Simulation summary

tetragonal diplatinum silicide; PBE; electronic DOS in a window of about ±0.2 eV centered on the Fermi energy: 0.262 states/eV per atom; average electron speed at the Fermi level: 10.14 10⁵ m/s